First-principles data

Cs4Tl4Te4SeS (P-1), -0.75% biaxial strain in the (001) plane
functional: r²SCAN
lattice parameter a: 8.248 Å
lattice parameter b: 8.587 Å
unit-cell parameter c: 9.868 Å
calculated density: 5.442 g/cm³
avg. NN distance rNN: 3.039 Å
d_min(S–first shell): 2.639 Å

Cd5OTe4 (I-4m2)
functional: GGA-PBEsol
reciprocal of the direction-averaged inverse hole effective mass: 0.740 m0
Voigt–Reuss–Hill shear modulus: 11.62 GPa
Hill Young's modulus EH: 32.27 GPa
C11: 75.51 GPa
C12: 39.17 GPa

tetragonal Al4AuCuZr6 (I4/mmm)
functional: HSEsol
density of states N(E) averaged over approximately EF ± 0.4 eV: 0.565 states/eV per atom

monoclinic C22H14N2O2S (C2/c), (100) biaxial strain, ε = +1.6%
functional: r2SCAN+D3(BJ)
strain-induced change in total energy: 0.293 meV atom⁻¹
half-trace of the in-plane stress tensor (compression negative): 0.265 GPa